Simulation summary

With DFT (r2SCAN), we obtain for ScAgS<sub>2</sub> (R-3m, rhombohedral) an electron band mass of 1.50 m_e.

With r²SCAN+rVV10, we obtain for C<sub>3</sub>HO<sub>6</sub>Tb (Pnma, orthorhombic) an average atomic basin volume of terbium from Bader analysis of 13.3 Å3, an average atomic basin volume of hydrogen from Bader analysis of 3.8 Å3, an average atomic basin volume of carbon from Bader analysis of 5.3 Å3 and an average atomic basin volume of oxygen from Bader analysis of 14.5 Å3.

Calculations on Au4In2Si (P21/m) with DFT (r2SCAN) yield a DOS(E<sub>F</sub>) of 0.31 per eV per atom.

With DFT (r2SCAN), we obtain for Co<sub>4</sub>MnGe<sub>6</sub> (I-42m, tetragonal) a site-resolved magnetic moment (Mn) of 4.27 Bohr magnetons and a site-resolved magnetic moment (Co) of 0.19 Bohr magnetons.

With DFT (r2SCAN), we obtain for V2CrNi9 (P4/mmm) a site-resolved magnetic moment (V) of 0.49 Bohr magnetons and a site-resolved magnetic moment (Cr) of 2.97 Bohr magnetons.

With r²SCAN + spin-orbit coupling, we obtain for KAuF4 (I4/mcm) a hole-band spin splitting of 0.00 meV, an α (VB spin splitting) of 0.00 eV Å, a spin splitting Δ<sub>CB</sub> of 0.00 meV and a k-linear conduction-band spin-splitting coefficient of 0.00 eV Å.

Calculations on PtRhBa<sub>2</sub> (Amm2, orthorhombic) with DFT (r2SCAN) yield a bulk resistivity times mean free path along the axis where the product is largest of 64.8 ×10⁻¹⁶ Ω m².

With DFT (r2SCAN), we obtain for PdRb<sub>4</sub>O<sub>2</sub> (R-3m, rhombohedral) a band gap E<sub>g</sub> neglecting spin-orbit coupling (r2SCAN) of 1.35 eV.